DFT results

compound; symmetry; case; theory; result
CaPr2Sc2O7; I4/mmm; -; DFT (PBEsol); volume 14 Å³/atom
Zr2Zn3Al3; Pmmm; (100) biaxial strain, ε = -0.75%; DFT-LDA; density of states within about 0.2 eV of the Fermi level 0.297 states/eV per atom